First-principles data

According to DFT-r2SCAN, Zr4Zn3In (P4/mmm) has a mean density of states in a window of roughly ±0.2 eV centred on E_F of 0.683 states/eV per atom. According to OFR2, Cu5Sn2 (P4/mmm) has a mean density of states in a window of roughly ±0.2 eV centred on E_F of 0.313 states/eV per atom. According to DFT-r2SCAN, InSnSb (P3m1) (+0.75% uniaxial strain along [0001]) has a mean density of states in a window of roughly ±0.2 eV centred on E_F of 0.368 states/eV per atom and a mean Fermi velocity ⟨v_F⟩ of 8.925 10⁵ m/s. At the rMS-RPBEl level, CaYB2O6 (R-3) (remark: doubtful: the average over energy may be far from the value at the Fermi level itself, and can even change the other way) shows a mean density of states in a window of roughly ±0.2 eV centred on E_F of 0.727 states/eV per atom. According to DFT-HSE06, Ca2InCuP2 (P-6m2) has a mean density of states in a window of roughly ±0.2 eV centred on E_F of 0.326 states/eV per atom, an elastic modulus C11 of 45.78 GPa, an elastic modulus C12 of 117.6 GPa, an elastic modulus C13 of 23.45 GPa, an elastic modulus C33 of 67.08 GPa and an elastic modulus C44 of 18.14 GPa. At the rVV10 level, Ge2Te3 (R-3m) shows a mean density of states in a window of roughly ±0.2 eV centred on E_F of 0.695 states/eV per atom. According to DFT-r2SCAN, ZrRuRhGa (F-43m) (+3.38% shear strain between [110] and [001]) has a mean density of states in a window of roughly ±0.2 eV centred on E_F of 0.086 states/eV per atom, an elastic strain energy of 5.355 meV per atom and a shearing stress of 3.284 GPa. At the WC level, InGa (P4/mmm) shows a mean density of states in a window of roughly ±0.2 eV centred on E_F of 0.411 states/eV per atom. According to rVV10, Cu2HgSnSe3Te (Cm) (-1.5% biaxial strain in the (010) plane, other dimensions held) has a mean density of states in a window of roughly ±0.2 eV centred on E_F of 0.083 states/eV per atom. At the DFT-HSE06 level, Sn7C (P-43m) (+4.5% shear strain between [001] and [110]) shows a mean density of states in a window of roughly ±0.2 eV centred on E_F of 0.183 states/eV per atom, an elastic strain energy of 6.108 meV per atom and a shearing stress of 1.495 GPa. At the DFT-PBEsol level, Ba3InO (Pm-3m) shows a mean density of states in a window of roughly ±0.2 eV centred on E_F of 0.925 states/eV per atom, a G_Hill of 17.52 GPa, a Hill Young's modulus E_H of 45.28 GPa, an elastic modulus C11 of 57.09 GPa, an elastic modulus C12 of 26.00 GPa and an elastic modulus C44 of 18.97 GPa. At the r²SCAN+D3(BJ) level, CaLi2InS4 (I-42m) (on the lattice of CaAg2InS4) shows a mean density of states in a window of roughly ±0.2 eV centred on E_F of 0.912 states/eV per atom. According to DFT-PBEsol, TaW (Cmm2) has a mean density of states in a window of roughly ±0.2 eV centred on E_F of 0.724 states/eV per atom, a direction-averaged Drude plasma frequency of 7.085 eV and a (ρλ)_avg over directions of 7.285 10⁻¹⁶ Ω m². According to OFR2, ZrSn2 (Fddd) has a mean density of states in a window of roughly ±0.2 eV centred on E_F of 0.350 states/eV per atom. At the DFT-HSE06 level, La2MgZnN (P4/mmm) (at 3 GPa) shows a mean density of states in a window of roughly ±0.2 eV centred on E_F of 0.546 states/eV per atom. At the r²SCAN+rVV10 level, HfIrPtNi (Pmmm) (on the lattice of TiIrPtNi) shows a mean density of states in a window of roughly ±0.2 eV centred on E_F of 0.430 states/eV per atom, a mean Fermi velocity ⟨v_F⟩ of 4.158 10⁵ m/s, a spin polarization near E_F of -40.34 % and a max. atomic spin moment m_s of 0.451 μB.